Within DFT (LDA), Sc6MoO12 (space group R-3) (remark: doubtful: it includes the strain energy of another functional's geometry) is found to have a formation energy per atom of -3.61 eV atom⁻¹.

Within MACE-MPA-0 (machine-learned potential), PtKO6I (space group P312, no. 149) is found to have a compression modulus of 47 GPa.

Al4SnGeTe2 (space group I-4) was studied in LMBJ (remark: doubtful), where its electron effective mass m* equals 0.22 mₑ.

BiAgCs2Br6 (space group Fm-3m, no. 225) (+2.4% equibiaxial strain in (001)) was studied in PET-OMat-S (machine-learned potential), where its mean atomic volume equals 38.8 Å³ per atom.

Co3Ir (space group Imm2, no. 44) (+0.8% equibiaxial strain in (001)) was studied in DFT (r2SCAN), where its magnetization M equals 1.45 μB per atom.

Within hybrid DFT (HSE06), Gd4BiSbC4 (space group P4/mmm) is found to have a DOS within ~0.2 eV of EF of 0.256 states/eV per atom, a DOS spin polarization near EF of -2.30 % and a maximum atom-resolved spin moment of 6.972 Bohr magnetons.

Pt4HfSe7Te3 (space group P3m1, no. 156) was studied in rev-vdW-DF2, where its DOS within ~0.4 eV of EF equals 0.313 states/eV per atom.

Sr3N2 (space group R-3c, no. 167) was studied in r²SCANh, where its calculated bandgap energy equals 1.10 eV.

Within DFT (r2SCAN), Ru3As (space group Pm-3n) is found to have a mean atomic volume of 14.2 Å³ per atom.

Pt3Pd3W2 (space group C222, no. 21) was studied in r²SCAN+SOC, where its mean atomic volume equals 15.0 Å³ per atom.

Rh3Ru5 (space group Im-3m, no. 229) was studied in hybrid DFT (HSE06), where its DOS within ~0.2 eV of EF equals 0.686 states/eV per atom, its DOS spin polarization near EF equals -37.79 % and its maximum atom-resolved spin moment equals 2.346 Bohr magnetons.

Ta2Sc2BC2 (space group P1, no. 1) was studied in DFT (r2SCAN), where its calculated bandgap energy equals 0.00 eV.

Nb16VTi (space group C2/m, no. 12) was studied in MACE-MPA-0 (machine-learned potential), where its lowest zone-centre optic mode frequency (negative when imaginary) equals 102.3 cm-1.

Within DFT (r2SCAN), Al3Ni (space group Pmmm, no. 47) (+1.6% biaxial strain parallel to (001), zero out-of-plane strain) is found to have an average nearest-neighbour interatomic distance of 2.628 angstrom, a shortest Ni nearest-neighbour distance of 2.654 angstrom and a first-shell Ni bond distance (max.) of 2.828 angstrom.

Within DFT (r2SCAN), CrMgRbI6 (space group P312, no. 149) (remark: doubtful) is found to have a reciprocal of the direction-averaged inverse hole effective mass of 0.894 mₑ.

Within rVV10, CCl3F (space group Pnma, no. 62) (at 6 GPa) is found to have a reciprocal of the direction-averaged inverse hole effective mass of 3.258 mₑ.